Compound; Case; Method; Mean Z* of Ge [e]; Mean Z* of Zr [e]; Mean Z* of O [e]
tetragonal (P42/nmc) ZrO2 with Ge on 12.5% of the cation sites, with the dopants clustered on neighbouring sites; stress-free, Zr28Ge4O64 cell; r²SCAN+rVV10; 4.21; 5.40; -2.62